La4Cd2TlIn [R-3m]; r²SCAN; states at the Fermi level per eV per atom of its element (In 5p): 0.13
NbPdSi [Pnma, No. 62]; r²SCAN; formation energy: -0.71 eV per atom
MgAgAl₂ [Cmcm, No. 63]; r²SCAN; colour CIELAB (L*): 84; colour CIELAB (a*): 3; colour CIELAB (b*): -6; colour CIELAB (C*): 7
KTlHfTe₃ [P2₁/m, No. 11]; r²SCAN+rVV10; field gradient Vzz (K): 0.93 ×10²¹ V/m²; field gradient's asymmetry (K): 0.54; quadrupole coupling size (K): 1.36 MHz; highest NQR line (K): 0.710 MHz; field gradient Vzz (Tl): -6.96 ×10²¹ V/m²; field gradient's asymmetry (Tl): 0.50